When D022 Al<sub>3</sub>Hf is calculated with G0W0@r2SCAN, the lifetime of electrons at 2 eV by G0W0 is 12.7 fs, the inelastic mean free path of electrons at 2 eV by G0W0 is 7.1 nm, the inelastic mean free path of electrons at 5 eV by G0W0 is 1.4 nm, the lifetime of holes at 2 eV by G0W0 is 7.0 fs and the inelastic mean free path of holes at 2 eV by G0W0 is 4.9 nm.

We ran DFT (PBEsol) on BiHgSb (Cm) and found that its net moment is 0.00 μB/atom.

We ran hybrid DFT (HSE06) on Ga<sub>2</sub>MgSiAs<sub>4</sub> (I-42m) and found that its net moment is 0.00 μB/atom.

When Ti2VO4 (C2/c) (temperature: 300) is calculated with r2SCAN+U (remark: without scattering by spins), the lattice thermal conductivity in its best direction at 300 K by the Boltzmann equation in r2SCAN+U is 11.76 W/(m K), the mean lattice thermal conductivity with one isotope of each element at 300 K by the Boltzmann equation in r2SCAN+U is 11.22 W/(m K), the lattice thermal conductivity along a at 300 K by the Boltzmann equation in r2SCAN+U is 10.57 W/(m K), the lattice thermal conductivity along b at 300 K by the Boltzmann equation in r2SCAN+U is 11.47 W/(m K) and the lattice thermal conductivity along c at 300 K by the Boltzmann equation in r2SCAN+U is 10.37 W/(m K).